Computed values

| Formula | Symmetry | System | Method | Remark | Result |
|---|---|---|---|---|---|
| Ru2Al3 | I4/mmm | randomly placed Ru atoms on Al sites, 12.0 per 100 lattice sites, or 20% of the Al sites, begun with parallel moments | LDA on PBEsol geometries | a cell changed shape, which a film might not allow | average local moment magnitude 0.02 Bohr magnetons; maximum absolute atomic magnetic moment 1.12 Bohr magnetons |
| Ni<sub>3</sub>Si (amorphous) | - | melt-quenched, aligned starting moments | LDA on PBEsol geometries | one sample is partly crystalline; a learned potential made the glass | mean magnitude of the local magnetic moments 0.00 Bohr magnetons; largest local magnetic moment magnitude 0.00 Bohr magnetons |